DFT results

[DFT-r2SCAN] La5Mg in R32: ⟨V_Bader⟩(La) = 36.1 Å^3, ⟨V_Bader⟩(Mg) = 28.5 Å^3
[DFT-r2SCAN] AuSi₃Th₂ in P6̄m2: ⟨V_Bader⟩(Th) = 22.5 Å^3, ⟨V_Bader⟩(Au) = 25.3 Å^3, ⟨V_Bader⟩(Si) = 19.2 Å^3
[r2SCAN+rVV10] KPdSe₃U in Cmcm: ⟨V_Bader⟩(K) = 20.6 Å^3, ⟨V_Bader⟩(Pd) = 20.3 Å^3, ⟨V_Bader⟩(U) = 19.7 Å^3, ⟨V_Bader⟩(Se) = 30.9 Å^3
[DFT-r2SCAN] Y5AgSn3 in P63/mcm: ⟨V_Bader⟩(Y) = 18.1 Å^3, ⟨V_Bader⟩(Ag) = 27.0 Å^3, ⟨V_Bader⟩(Sn) = 41.5 Å^3
[DFT-r2SCAN] MgPdPt₁₄ in P4/mmm: ⟨V_Bader⟩(Mg) = 4.8 Å^3, ⟨V_Bader⟩(Pd) = 13.4 Å^3, ⟨V_Bader⟩(Pt) = 16.1 Å^3
[DFT-r2SCAN] AlPt₄YZn₂ in R3̄m: ⟨V_Bader⟩(Y) = 14.3 Å^3, ⟨V_Bader⟩(Pt) = 22.4 Å^3, ⟨V_Bader⟩(Zn) = 11.7 Å^3, ⟨V_Bader⟩(Al) = 4.6 Å^3
[DFT-r2SCAN] Al₂Cs₂F₂O₃ in C2/m: ⟨V_Bader⟩(Cs) = 34.4 Å^3, ⟨V_Bader⟩(Al) = 3.5 Å^3, ⟨V_Bader⟩(O) = 18.4 Å^3, ⟨V_Bader⟩(F) = 17.9 Å^3
[r2SCAN+rVV10] C₁₃H₁₁N₃O₂ in Cc: ⟨V_Bader⟩(C) = 10.7 Å^3, ⟨V_Bader⟩(H) = 5.9 Å^3, ⟨V_Bader⟩(O) = 15.8 Å^3, ⟨V_Bader⟩(N) = 11.3 Å^3
[DFT-r2SCAN] Au₂PtSc₅ in Pbam: ⟨V_Bader⟩(Sc) = 12.0 Å^3, ⟨V_Bader⟩(Pt) = 35.9 Å^3, ⟨V_Bader⟩(Au) = 33.9 Å^3
[r2SCAN+rVV10] Cl₈K₅Rb₃ in R3̄m: ⟨V_Bader⟩(Rb) = 28.2 Å^3, ⟨V_Bader⟩(K) = 21.7 Å^3, ⟨V_Bader⟩(Cl) = 39.6 Å^3
[DFT-r2SCAN] Bi₃ZnZr₅ in P6₃/mcm: ⟨V_Bader⟩(Zr) = 17.3 Å^3, ⟨V_Bader⟩(Zn) = 20.0 Å^3, ⟨V_Bader⟩(Bi) = 30.8 Å^3
[DFT-r2SCAN] PdPtSr₅ in P2₁/m: ⟨V_Bader⟩(Sr) = 32.3 Å^3, ⟨V_Bader⟩(Pd) = 52.7 Å^3, ⟨V_Bader⟩(Pt) = 53.2 Å^3
[r2SCAN+rVV10] C11H12N2O in P21: ⟨V_Bader⟩(C) = 9.9 Å^3, ⟨V_Bader⟩(H) = 6.2 Å^3, ⟨V_Bader⟩(O) = 16.8 Å^3, ⟨V_Bader⟩(N) = 13.2 Å^3
[r2SCAN+rVV10] HfSe₆Ta₂ in C2/m: ⟨V_Bader⟩(Hf) = 12.8 Å^3, ⟨V_Bader⟩(Ta) = 13.7 Å^3, ⟨V_Bader⟩(Se) = 27.9 Å^3
[DFT-r2SCAN] AgBaPd in P6̄m2: ⟨V_Bader⟩(Ba) = 27.6 Å^3, ⟨V_Bader⟩(Pd) = 28.7 Å^3, ⟨V_Bader⟩(Ag) = 27.0 Å^3
[DFT-r2SCAN] Ca₂O₁₆Zr₇ in R3̄: ⟨V_Bader⟩(Ca) = 12.0 Å^3, ⟨V_Bader⟩(Zr) = 10.0 Å^3, ⟨V_Bader⟩(O) = 13.5 Å^3
[DFT-r2SCAN] N₄Th₂Ti in Cmce: ⟨V_Bader⟩(Th) = 18.4 Å^3, ⟨V_Bader⟩(Ti) = 7.0 Å^3, ⟨V_Bader⟩(N) = 13.4 Å^3
[DFT-r2SCAN] Rh2AuSi4 in R-3m: ⟨V_Bader⟩(Rh) = 18.4 Å^3, ⟨V_Bader⟩(Au) = 21.6 Å^3, ⟨V_Bader⟩(Si) = 12.8 Å^3
[DFT-r2SCAN] Zr20Si13 in P2/m: ⟨V_Bader⟩(Zr) = 16.0 Å^3, ⟨V_Bader⟩(Si) = 23.9 Å^3
[DFT-r2SCAN] Fe₄Ni₁₅Pt in P4/mmm: ⟨V_Bader⟩(Fe) = 10.1 Å^3, ⟨V_Bader⟩(Ni) = 10.9 Å^3, ⟨V_Bader⟩(Pt) = 16.4 Å^3
[DFT-r2SCAN] Al₄IrPd in C2/m: ⟨V_Bader⟩(Ir) = 31.3 Å^3, ⟨V_Bader⟩(Pd) = 24.9 Å^3, ⟨V_Bader⟩(Al) = 7.4 Å^3
[r2SCAN+U] ClCsMn₂O₇V₂ in Pma2: ⟨V_Bader⟩(Cs) = 38.0 Å^3, ⟨V_Bader⟩(Mn) = 10.6 Å^3, ⟨V_Bader⟩(V) = 7.7 Å^3, ⟨V_Bader⟩(O) = 16.8 Å^3, ⟨V_Bader⟩(Cl) = 27.4 Å^3
[r2SCAN+rVV10] Se₃TlYZn in Cmcm: ⟨V_Bader⟩(Tl) = 30.1 Å^3, ⟨V_Bader⟩(Y) = 14.9 Å^3, ⟨V_Bader⟩(Zn) = 13.8 Å^3, ⟨V_Bader⟩(Se) = 33.4 Å^3
[DFT-r2SCAN] Y2Fe5Ni3B2 in P6mm: ⟨V_Bader⟩(Y) = 14.3 Å^3, ⟨V_Bader⟩(Fe) = 13.5 Å^3, ⟨V_Bader⟩(Ni) = 13.4 Å^3, ⟨V_Bader⟩(B) = 9.1 Å^3